We ran ωB97X-D3(BJ) on gaseous NbCl5(OMe2)⁻ (doublet, anion of: pentachloro(dimethyl ether)niobium) and found that its highest Hirshfeld spin population among the chlorine atoms is 0.07 and its Hirshfeld spin population on the dimethyl ether ligand is 0.02.